Calculated properties

GGA-PBEsol predicts that Fe3Ag [Pm-3m, #221] (remark: without LO-TO splitting) has a maximum zone-center phonon frequency (no LO-TO splitting) of 280 cm-1.

GGA-PBE predicts that ordered Hf0.5Zr1.5NbN3 [P3m1, #156] has a DOS within ~0.4 eV of E_F of 0.371 states/eV per atom.

LAK gives LaLuY2O6 [Pm, #6] (-3% strain applied along the [010] axis) (remark: doubtful) a harmonic mean of the directional hole effective masses of 1.273 m_0.

GGA-PBEsol predicts that ordered PbHf0.5Ti0.5O3 [Pmm2, #25] has a theoretical band-gap energy of 2.23 eV.

DFT-LDA predicts that TaWCu6 [P4/mmm, #123] has a DOS within ~0.2 eV of E_F of 0.572 states/eV per atom.

Experiment gives MnS (Fm-3m) a bulk modulus of 81 GPa (298 K, isothermal). GGA-PBE gives α-manganese sulfide [Fm-3m, #225] (remark: not the ground state) a bulk modulus B of 54 GPa.

GGA-PBEsol gives TiHf2NbO8 [P2, #3] (+1.5% strain applied along the [010] axis) a cell volume per atom of 13.0 Å3/atom.

EAM (force field) gives FeCoPtNi [Pmmm] (+1.6% biaxial strain in the (001) plane) a cell volume per atom of 11.8 Å3/atom.

GGA-PBE gives Ca2GeO4 [P-3m1] a theoretical band-gap energy of 3.76 eV.

r2SCAN meta-GGA predicts that In2AlP2As [P3m1, #156] has a cell volume per atom of 24.7 Å3/atom.

PET-OMat-S (machine-learned potential) gives yttrium platinum bismuthide [F-43m, #216] (remark: without LO-TO splitting) a maximum zone-center phonon frequency (no LO-TO splitting) of 153 cm-1.

r2SCAN meta-GGA predicts that TlNiFeF6 [C2/c, #15] has a total magnetic moment per atom of 0.00 μB per atom.